First-principles data

formula  symmetry  case  functional  result
cubic AuAgIn intermetallic  F4̄3m  -  PBEsol  formation energy -0.1 eV/atom
orthorhombic ordered RuGe₀.₅Si₀.₅  Pmn2₁  -  PBEsol  density of states within about 0.2 eV of the Fermi level 0.698 states/eV per atom
trigonal Ta₂NbC₃ (tantalum niobium carbide)  P3̄m1  (101̄0) surface, 8.2 Å film  PBEsol  work function 4.3 eV
beta-Cu₂HgI₄ (101) surface  -  5.6 Å film  PET-OMat-S+D3(BJ) (machine-learned potential)  surface energy 0.3 J/m2